Computed values

* orthorhombic LaIrO3 in Pnma, orthorhombic, interstitial carbon: DFT-r2SCAN volume that one added C atom takes up 13.5 Å³, change of the cell's net moment with one C atom added 0.00 μB